Computed values

monoclinic NaGdI4 (P2/c, #13) / DFT-r2SCAN / bulk modulus: 14 GPa
(210)-oriented tetragonal Hf2NbGe2 surface (P4/mbm, #127) / DFT-r2SCAN / work function: 4.1 eV
monoclinic Ag2CdSnSeS3 (Cm, #8), Cr-for-Ag substitution (Cr_Ag) / the study of a defect (r2SCAN+rVV10, along one configuration coordinate) / width of the defect's emission band at half its height, at 300 K: 0.23 eV / defect's Huang-Rhys factor: 7.4
2H-WSe2, Nb-for-W substitution (Nb_W) / the study of a defect (r2SCAN+rVV10, against HSE06's band edges) / defect's formation energy in mid-gap, under the growth that favours it: -0.35 eV
rhombohedral Zn3ScGaO6 (R3m, #160) / DFT-HSE06 / computed least direct gap: 3.39 eV / computed band gap with spin-orbit coupling: 3.38 eV / density: 5.32 g/cm³ / energy above competing phases: 22 meV/atom
monoclinic HfZrCoAs (P2_1/m, #11) / DFT-r2SCAN / volume: 17 Å³ per atom
Y7Rh2Te2 (Imm2) / DFT-r2SCAN / energy of formation: -1.0 eV per atom
(110)-oriented chalcopyrite AgGaSe2 surface, atoms: as cut, against: water / band alignment (HSE06, as a correction to r2SCAN+rVV10) / margin for making hydrogen at pH 7 by HSE06: -0.16 eV / margin for making oxygen at pH 7 by HSE06: 0.36 eV / limiting margin for splitting neutral water by HSE06: -0.16 eV